First-principles data

crystal & system & theory & remark & result \\
\hline
a-Ga$_{2}$O$_{3}$ & H atom (neighbours Ga at 1.62 Å (which has 4 O), Ga at 2.13 Å (3 O); nearest O at 2.60 and 2.74 Å) at an O vacancy holding one H (charge 0; as H on metal; the missing O was bonded to 3 Ga; nearest metals Ga at 1.8 Å, Ga at 2.0 Å, Ga at 2.2 Å, Ga at 3.2 Å and Ga at 3.3 Å) & LAK on r2SCAN geometries & a learned potential made the glass; this form is never the stable one in HSE06 & s-channel spin population in the atom's projector augmented-wave sphere 0.008 electrons \\
amorphous In-Zn oxide (In:Zn = 1:2) & In atom (neighbours O at 2.09, 2.13, 2.16, 2.20 and 2.21 Å; nearest metal Zn at 3.14 Å; 2.42 Å from the defect) at an O vacancy (charge +1; the missing O was bonded to 3 In and 2 Zn; nearest metals Zn at 1.8 Å, In at 2.2 Å, In at 2.4 Å, Zn at 2.5 Å and In at 2.7 Å) & LAK on r2SCAN geometries & a learned potential made the glass; it may ionize in a larger cell; this form is never the stable one in HSE06 & s-channel spin population in the atom's projector augmented-wave sphere 0.001 electrons; p-projected spin density integrated over the atomic PAW sphere -0.001 electrons; spin-up minus spin-down d occupation in the atom's PAW sphere 0.002 electrons \\
a-InGaZnO$_{4}$ & H atom (neighbours Zn at 1.65 Å (which has 3 O), In at 2.02 Å (5 O); nearest O at 2.51 and 2.53 Å; H at 1.91 Å) with the most spin in its sphere at an O vacancy holding two H (charge +1; as two H on metals; the missing O was bonded to 3 In and 1 Zn; nearest metals Zn at 1.7 Å, In at 2.3 Å, In at 2.3 Å, In at 2.5 Å and Zn at 3.0 Å) & LAK on r2SCAN geometries & a learned potential made the glass; the structure isn't a minimum in HSE06; this form is never the stable one in HSE06 & s-channel spin population in the atom's projector augmented-wave sphere 0.165 electrons \\
non-crystalline In-Ga oxide of metal composition In:Ga = 1:5 & Ga atom (neighbours O at 1.82, 1.84, 1.86 and 1.91 Å; nearest metal Ga at 3.05 Å; 3.73 Å from the defect) at an O vacancy (charge +1; the missing O was bonded to 1 In and 2 Ga; nearest metals Ga at 1.6 Å, Ga at 1.7 Å, In at 2.6 Å, Ga at 3.3 Å and In at 3.7 Å) & r2SCAN & a learned potential made the glass; this form is never the stable one in HSE06 & s-channel spin population in the atom's projector augmented-wave sphere 0.004 electrons; p-projected spin density integrated over the atomic PAW sphere 0.005 electrons; spin-up minus spin-down d occupation in the atom's PAW sphere 0.001 electrons \\
amorphous multicomponent oxide with In, Ga and Zn cations in a mole ratio of 1:3:6 & In atom (neighbours O at 2.06, 2.10, 2.11, 2.27 and 2.27 Å; nearest metal Zn at 3.03 Å; 2.48 Å from the defect) at an O vacancy (charge +1; the missing O was bonded to 3 In and 1 Zn; nearest metals In at 2.3 Å, Zn at 2.5 Å, In at 2.5 Å, In at 2.6 Å and In at 3.0 Å) & LAK on r2SCAN geometries & a learned potential made the glass; it may ionize in a larger cell; this form is never the stable one in HSE06 & s-channel spin population in the atom's projector augmented-wave sphere 0.004 electrons; p-projected spin density integrated over the atomic PAW sphere 0.000 electrons; spin-up minus spin-down d occupation in the atom's PAW sphere 0.000 electrons \\
amorphous In-Ga-Zn oxide (In:Ga:Zn = 1:2:1) & In atom (neighbours O at 2.13, 2.13, 2.14, 2.16, 2.22 and 2.44 Å; nearest metal Zn at 3.02 Å; 3.61 Å from the defect) at an O vacancy (charge +1; the missing O was bonded to 3 Ga; nearest metals Ga at 1.8 Å, Ga at 1.9 Å, Ga at 2.1 Å, Zn at 2.7 Å and Ga at 3.6 Å) & HSE06 on r2SCAN geometries & a learned potential made the glass; this form is never the stable one in HSE06 & s-channel spin population in the atom's projector augmented-wave sphere 0.002 electrons; p-projected spin density integrated over the atomic PAW sphere 0.002 electrons; spin-up minus spin-down d occupation in the atom's PAW sphere 0.001 electrons \\
amorphous In-Ga-Zn oxide (In:Ga:Zn = 2:1:2) & In atom (neighbours O at 2.04, 2.04, 2.13, 2.15 and 2.59 Å; nearest metal In at 3.12 Å; 3.61 Å from the defect) at an O vacancy holding one H (charge 0; as H on metal; the missing O was bonded to 2 In and 1 Zn; nearest metals Zn at 1.8 Å, In at 2.1 Å, In at 2.4 Å, Zn at 2.9 Å and Ga at 3.6 Å) & r2SCAN & a learned potential made the glass; this form is never the stable one in HSE06 & s-channel spin population in the atom's projector augmented-wave sphere -0.001 electrons; p-projected spin density integrated over the atomic PAW sphere 0.000 electrons; spin-up minus spin-down d occupation in the atom's PAW sphere 0.000 electrons \\
amorphous multicomponent oxide with In, Ga and Zn cations in a mole ratio of 1:4:1 & Ga atom (neighbours O at 1.87, 1.88, 1.91 and 1.93 Å; nearest metal In at 2.76 Å; 2.37 Å from the defect) at an O vacancy (charge +1; the missing O was bonded to 1 In, 2 Ga and 1 Zn; nearest metals In at 2.1 Å, Ga at 2.4 Å, Zn at 2.6 Å, Ga at 2.8 Å and Zn at 3.2 Å) & HSE06 on r2SCAN geometries & a learned potential made the glass; this form is never the stable one in HSE06 & s-channel spin population in the atom's projector augmented-wave sphere 0.017 electrons; p-projected spin density integrated over the atomic PAW sphere 0.023 electrons; spin-up minus spin-down d occupation in the atom's PAW sphere 0.014 electrons \\
non-crystalline Ga-Zn oxide of metal composition Ga:Zn = 1:2 & Zn atom (neighbours O at 1.90, 1.93, 2.05 and 2.24 Å; nearest metal Ga at 3.17 Å; 2.8 Å from the defect) at interstitial H (charge 0; as H on metal; nearest metals Zn at 1.9 Å, Zn at 1.9 Å, Zn at 2.8 Å, Ga at 2.9 Å and Ga at 3.4 Å) & LAK on r2SCAN geometries & a learned potential made the glass; the structure isn't a minimum in HSE06; this form is never the stable one in HSE06 & s-channel spin population in the atom's projector augmented-wave sphere -0.001 electrons; p-projected spin density integrated over the atomic PAW sphere -0.001 electrons; spin-up minus spin-down d occupation in the atom's PAW sphere 0.000 electrons \\
amorphous In-Ga-Zn oxide (In:Ga:Zn = 1:1:2) & Ga atom (neighbours O at 1.88, 1.89, 1.91 and 2.00 Å; nearest metal Zn at 2.77 Å; 1.77 Å from the defect) with the most spin in its sphere at an O vacancy (charge +1; the missing O was bonded to 2 In and 1 Ga; nearest metals Ga at 1.8 Å, In at 2.2 Å, In at 2.2 Å, Ga at 3.3 Å and Ga at 3.5 Å) & LAK on r2SCAN geometries & a learned potential made the glass; it may ionize in a larger cell; this form is never the stable one in HSE06 & s-channel spin population in the atom's projector augmented-wave sphere 0.039 electrons; p-projected spin density integrated over the atomic PAW sphere 0.047 electrons; spin-up minus spin-down d occupation in the atom's PAW sphere 0.010 electrons \\
amorphous multicomponent oxide with In, Ga and Zn cations in a mole ratio of 3:1:1 & In atom (neighbours O at 2.04, 2.07, 2.12 and 2.14 Å; nearest metal In at 3.26 Å; 2.08 Å from the defect) with the most spin in its sphere at an O vacancy (charge +1; the missing O was bonded to 3 In; nearest metals In at 2.1 Å, In at 2.1 Å, In at 2.1 Å, Ga at 3.5 Å and In at 3.8 Å) & LAK on r2SCAN geometries & a learned potential made the glass; this form is never the stable one in HSE06 & s-channel spin population in the atom's projector augmented-wave sphere 0.039 electrons; p-projected spin density integrated over the atomic PAW sphere 0.038 electrons; spin-up minus spin-down d occupation in the atom's PAW sphere 0.012 electrons \\
non-crystalline In-Zn oxide of metal composition In:Zn = 1:3 & O atom (neighbours Zn at 2.01 Å (which has 4 O), Zn at 2.03 Å (4 O), Zn at 2.06 Å (5 O), In at 2.24 Å (4 O), Zn at 2.29 Å (5 O); 3.38 Å from the defect) at an O vacancy (charge +1; the missing O was bonded to 2 In and 2 Zn; nearest metals In at 1.8 Å, Zn at 2.3 Å, In at 2.6 Å, Zn at 3.2 Å and Zn at 3.3 Å) & HSE06 on r2SCAN geometries & a learned potential made the glass; it may ionize in a larger cell; this form is never the stable one in HSE06 & s-channel spin population in the atom's projector augmented-wave sphere 0.005 electrons; p-projected spin density integrated over the atomic PAW sphere 0.036 electrons \\
non-crystalline In-Ga oxide of metal composition In:Ga = 1:2 & Ga atom (neighbours O at 1.77, 1.87, 1.90 and 1.97 Å; nearest metal Ga at 2.65 Å; 4.18 Å from the defect) at an O vacancy (charge +1; the missing O was bonded to 2 In and 2 Ga; nearest metals Ga at 1.8 Å, In at 2.1 Å, In at 2.2 Å, Ga at 2.5 Å and Ga at 3.8 Å) & r2SCAN & a learned potential made the glass; this form is never the stable one in HSE06 & s-channel spin population in the atom's projector augmented-wave sphere 0.003 electrons; p-projected spin density integrated over the atomic PAW sphere 0.003 electrons; spin-up minus spin-down d occupation in the atom's PAW sphere 0.001 electrons \\
non-crystalline Ga-Zn oxide of metal composition Ga:Zn = 1:5 & O atom (neighbours Zn at 1.98 Å (which has 3 O), Zn at 1.99 Å (4 O), Zn at 2.01 Å (4 O), Zn at 2.07 Å (4 O); 2.41 Å from the defect) at an O vacancy holding two H (charge +1; as two H on metals; the missing O was bonded to 2 Ga and 1 Zn; nearest metals Ga at 1.7 Å, Zn at 1.8 Å, Ga at 2.9 Å, Zn at 3.5 Å and Zn at 3.5 Å) & HSE06 on r2SCAN geometries & a learned potential made the glass; this form is never the stable one in HSE06 & s-channel spin population in the atom's projector augmented-wave sphere 0.005 electrons; p-projected spin density integrated over the atomic PAW sphere 0.120 electrons \\
non-crystalline Ga-Zn oxide of metal composition Ga:Zn = 5:1 & O atom (neighbours Ga at 1.87 Å (which has 3 O), Ga at 1.89 Å (5 O), Ga at 1.89 Å (5 O); 2.86 Å from the defect) at an O vacancy holding one H (charge 0; as H on metal; the missing O was bonded to 2 Ga and 1 Zn; nearest metals Ga at 1.6 Å, Ga at 1.8 Å, Zn at 2.2 Å, Ga at 2.9 Å and Ga at 3.1 Å) & HSE06 on r2SCAN geometries & a learned potential made the glass; it may ionize in a larger cell; this form is never the stable one in HSE06 & s-channel spin population in the atom's projector augmented-wave sphere 0.007 electrons; p-projected spin density integrated over the atomic PAW sphere 0.062 electrons \\
amorphous In-Ga oxide (In:Ga = 1:1) & In atom (neighbours O at 2.05, 2.07, 2.08, 2.21 and 2.23 Å; nearest metal In at 2.94 Å; 4.87 Å from the defect) at an O vacancy holding two H (charge +1; as H2; the missing O was bonded to 1 In and 2 Ga; nearest metals Ga at 1.8 Å, In at 2.1 Å, Ga at 3.0 Å, Ga at 3.0 Å and Ga at 3.2 Å) & LAK on r2SCAN geometries & a learned potential made the glass; it may ionize in a larger cell; this form is never the stable one in HSE06 & s-channel spin population in the atom's projector augmented-wave sphere 0.005 electrons; p-projected spin density integrated over the atomic PAW sphere 0.002 electrons; spin-up minus spin-down d occupation in the atom's PAW sphere 0.000 electrons \\
amorphous multicomponent oxide with In, Ga and Zn cations in a mole ratio of 4:2:3 & In atom (neighbours O at 2.08, 2.11, 2.12, 2.19 and 2.19 Å; nearest metal Ga at 2.97 Å; 2.96 Å from the defect) at an O vacancy (charge +1; the missing O was bonded to 1 In and 2 Ga; nearest metals Ga at 1.8 Å, In at 1.9 Å, Ga at 2.9 Å, In at 3.0 Å and Zn at 3.3 Å) & LAK on r2SCAN geometries & a learned potential made the glass; this form is never the stable one in HSE06 & s-channel spin population in the atom's projector augmented-wave sphere -0.002 electrons; p-projected spin density integrated over the atomic PAW sphere -0.003 electrons; spin-up minus spin-down d occupation in the atom's PAW sphere -0.001 electrons \\
amorphous In-Ga-Zn oxide (In:Ga:Zn = 2:1:1) & O atom (neighbours Ga at 1.88 Å (which has 5 O), Zn at 2.06 Å (4 O), Zn at 2.07 Å (4 O), In at 2.21 Å (6 O); H at 2.21 Å; 2.21 Å from the defect) at interstitial H (charge 0; as H on metal; nearest metals Zn at 1.8 Å, Zn at 1.9 Å, In at 2.0 Å, Zn at 2.4 Å and Ga at 3.2 Å) & LAK on r2SCAN geometries & a learned potential made the glass; this form is never the stable one in HSE06 & s-channel spin population in the atom's projector augmented-wave sphere 0.006 electrons; p-projected spin density integrated over the atomic PAW sphere 0.099 electrons \\
non-crystalline Ga-Zn oxide of metal composition Ga:Zn = 2:1 & Zn atom (neighbours O at 1.96, 1.99, 2.08 and 2.32 Å; nearest metal Ga at 2.78 Å; 1.64 Å from the defect) at an O vacancy (charge +1; the missing O was bonded to 2 Ga and 1 Zn; nearest metals Zn at 1.6 Å, Ga at 1.7 Å, Ga at 2.7 Å, Ga at 3.2 Å and Ga at 3.5 Å) & HSE06 on r2SCAN geometries & a learned potential made the glass; this form is never the stable one in HSE06 & s-channel spin population in the atom's projector augmented-wave sphere 0.032 electrons; p-projected spin density integrated over the atomic PAW sphere 0.040 electrons; spin-up minus spin-down d occupation in the atom's PAW sphere 0.010 electrons \\
amorphous multicomponent oxide with In, Ga and Zn cations in a mole ratio of 2:3:1 & In atom (neighbours O at 2.09, 2.11, 2.20, 2.25 and 2.32 Å; H at 2.00 Å; nearest metal In at 2.98 Å; 2.0 Å from the defect) at an O vacancy holding one H (charge 0; as H on metal; the missing O was bonded to 1 In and 2 Ga; nearest metals Ga at 1.8 Å, Ga at 1.9 Å, In at 2.2 Å, Ga at 3.5 Å and Ga at 3.8 Å) & HSE06 on r2SCAN geometries & a learned potential made the glass; this form is never the stable one in HSE06 & s-channel spin population in the atom's projector augmented-wave sphere -0.004 electrons; p-projected spin density integrated over the atomic PAW sphere -0.001 electrons; spin-up minus spin-down d occupation in the atom's PAW sphere 0.002 electrons \\
non-crystalline In-Zn oxide of metal composition In:Zn = 2:1 & In atom (neighbours O at 2.07, 2.15, 2.20, 2.20, 2.24 and 2.29 Å; nearest metal In at 3.00 Å; 3.66 Å from the defect) at an O vacancy (charge +1; the missing O was bonded to 2 In and 2 Zn; nearest metals In at 1.8 Å, Zn at 2.3 Å, Zn at 2.6 Å, In at 2.6 Å and Zn at 3.3 Å) & r2SCAN & a learned potential made the glass; it may ionize in a larger cell; this form is never the stable one in HSE06 & s-channel spin population in the atom's projector augmented-wave sphere 0.004 electrons; p-projected spin density integrated over the atomic PAW sphere 0.003 electrons; spin-up minus spin-down d occupation in the atom's PAW sphere 0.002 electrons \\
amorphous multicomponent oxide with In, Ga and Zn cations in a mole ratio of 1:3:2 & In atom (neighbours O at 2.07, 2.15, 2.21, 2.23 and 2.24 Å; nearest metal Zn at 3.16 Å; 5.44 Å from the defect) at an O vacancy (charge +1; the missing O was bonded to 1 In, 1 Ga and 1 Zn; nearest metals In at 2.3 Å, Zn at 2.3 Å, Ga at 2.6 Å, Zn at 3.2 Å and Ga at 3.6 Å) & r2SCAN & a learned potential made the glass; it may ionize in a larger cell; this form is never the stable one in HSE06 & s-channel spin population in the atom's projector augmented-wave sphere 0.003 electrons; p-projected spin density integrated over the atomic PAW sphere 0.000 electrons; spin-up minus spin-down d occupation in the atom's PAW sphere 0.000 electrons \\
amorphous In-Zn oxide (In:Zn = 1:1) & In atom (neighbours O at 2.05, 2.07, 2.09 and 2.13 Å; nearest metal In at 3.11 Å; 2.18 Å from the defect) at an O vacancy (charge +1; the missing O was bonded to 3 In; nearest metals In at 2.2 Å, In at 2.2 Å, In at 2.4 Å, Zn at 3.2 Å and Zn at 3.4 Å) & r2SCAN & a learned potential made the glass; it may ionize in a larger cell; this form is never the stable one in HSE06 & s-channel spin population in the atom's projector augmented-wave sphere 0.038 electrons; p-projected spin density integrated over the atomic PAW sphere 0.030 electrons; spin-up minus spin-down d occupation in the atom's PAW sphere 0.012 electrons \\
amorphous multicomponent oxide with In, Ga and Zn cations in a mole ratio of 2:2:1 & In atom (neighbours O at 2.10, 2.14, 2.15, 2.20, 2.20 and 2.62 Å; nearest metal Zn at 3.20 Å; 4.19 Å from the defect) at interstitial H (charge 0; as H on metal; nearest metals In at 2.3 Å, Ga at 2.3 Å, In at 2.4 Å, Ga at 2.4 Å and Ga at 2.9 Å) & HSE06 on r2SCAN geometries & a learned potential made the glass; this form is never the stable one in HSE06 & s-channel spin population in the atom's projector augmented-wave sphere 0.002 electrons; p-projected spin density integrated over the atomic PAW sphere 0.004 electrons; spin-up minus spin-down d occupation in the atom's PAW sphere 0.002 electrons \\
non-crystalline Ga-Zn oxide of metal composition Ga:Zn = 1:1 & O atom (neighbours Ga at 1.90 Å (which has 4 O), Zn at 1.96 Å (3 O), Zn at 1.99 Å (3 O), Zn at 2.00 Å (4 O); 2.55 Å from the defect) at an O vacancy (charge +1; the missing O was bonded to 1 Ga and 3 Zn; nearest metals Zn at 1.9 Å, Zn at 1.9 Å, Ga at 2.0 Å, Zn at 2.1 Å and Zn at 3.7 Å) & LAK on r2SCAN geometries & a learned potential made the glass; this form is never the stable one in HSE06 & s-channel spin population in the atom's projector augmented-wave sphere 0.007 electrons; p-projected spin density integrated over the atomic PAW sphere 0.055 electrons \\
amorphous multicomponent oxide with In, Ga and Zn cations in a mole ratio of 3:2:1 & Zn atom (neighbours O at 1.93, 1.98, 2.00 and 2.01 Å; nearest metal In at 2.97 Å; 3.75 Å from the defect) at interstitial H (charge 0; as H on metal; nearest metals Zn at 1.7 Å, Ga at 2.5 Å, In at 2.8 Å, Ga at 2.9 Å and In at 2.9 Å) & HSE06 on r2SCAN geometries & a learned potential made the glass; this form is never the stable one in HSE06 & s-channel spin population in the atom's projector augmented-wave sphere -0.001 electrons; p-projected spin density integrated over the atomic PAW sphere 0.000 electrons; spin-up minus spin-down d occupation in the atom's PAW sphere 0.004 electrons \\
amorphous In-Ga-Zn oxide (In:Ga:Zn = 4:1:1) & In atom (neighbours O at 2.03, 2.10, 2.14, 2.24 and 2.35 Å; nearest metal In at 2.83 Å; 2.26 Å from the defect) at an O vacancy (charge +1; the missing O was bonded to 3 In; nearest metals In at 1.8 Å, In at 2.3 Å, In at 2.7 Å, In at 3.8 Å and In at 3.9 Å) & HSE06 on r2SCAN geometries & a learned potential made the glass; it may ionize in a larger cell; this form is never the stable one in HSE06 & s-channel spin population in the atom's projector augmented-wave sphere 0.049 electrons; p-projected spin density integrated over the atomic PAW sphere 0.029 electrons; spin-up minus spin-down d occupation in the atom's PAW sphere 0.008 electrons \\
amorphous In-Ga oxide (In:Ga = 2:1) & O atom (neighbours In at 2.07 Å (which has 6 O), In at 2.20 Å (6 O), In at 2.24 Å (6 O), In at 2.42 Å (5 O); 2.53 Å from the defect) at an O vacancy (charge +1; the missing O was bonded to 2 In and 1 Ga; nearest metals Ga at 1.9 Å, In at 2.0 Å, In at 2.7 Å, In at 3.3 Å and In at 3.5 Å) & LAK on r2SCAN geometries & a learned potential made the glass; it may ionize in a larger cell; this form is never the stable one in HSE06 & s-channel spin population in the atom's projector augmented-wave sphere 0.006 electrons; p-projected spin density integrated over the atomic PAW sphere 0.046 electrons \\
amorphous multicomponent oxide with In, Ga and Zn cations in a mole ratio of 5:1:6 & O atom (neighbours Zn at 2.00 Å (which has 3 O), In at 2.11 Å (5 O), Zn at 2.17 Å (5 O), In at 2.31 Å (6 O); 2.94 Å from the defect) at an O vacancy (charge +1; the missing O was bonded to 4 Zn; nearest metals Zn at 1.8 Å, Zn at 1.8 Å, Zn at 1.9 Å, Zn at 2.1 Å and Ga at 3.4 Å) & r2SCAN & a learned potential made the glass; it may ionize in a larger cell; this form is never the stable one in HSE06 & s-channel spin population in the atom's projector augmented-wave sphere 0.004 electrons; p-projected spin density integrated over the atomic PAW sphere 0.036 electrons \\